Computed values

r2SCAN+rVV10 predicts that one adsorbed Os atom on an Ir(111) substrate (remark: functionals disagree on its spin) has a distance to the nearest Ir atom (at its lowest site) of 2.41 Å, a height above the clean surface's outermost atom (at its lowest site) of 1.79 Å, a Bader charge (at its lowest site) of 0.19 e, a magnitude of its Hirshfeld spin moment (at its lowest site) of 1.84 μB and an energy in the hcp hollow less that in the fcc hollow of -0.118 eV.